First-principles data

near-interface V_O–S defect in the Al2O3/GaN(0001) stack, 0.8 Å into the amorphous Al2O3 from interface 1, the Ga face, (0001), of GaN against Al2O3 | TASK (remark: one site in one model; shallow levels aren't counted) | stable charge across the gap of GaN 0.00 e
amorphous ternary oxide containing indium and zinc in a mole ratio of 1 to 5, Zn atom (bonded to 4 O; 3.59 Å from the defect) (the lower in coupling of 2 such) at an O vacancy holding one H (charge +1; as H on metal; the missing O was bonded to 2 In and 2 Zn; nearest metals Zn at 2.0 Å, Zn at 2.0 Å, In at 2.2 Å, In at 2.9 Å and Zn at 3.2 Å) | HSE06 on r²SCAN geometries (remark: such values missed their lab check; a learned potential made the glass) | quadrupole coupling C_Q of ⁶⁷Zn -19.7 MHz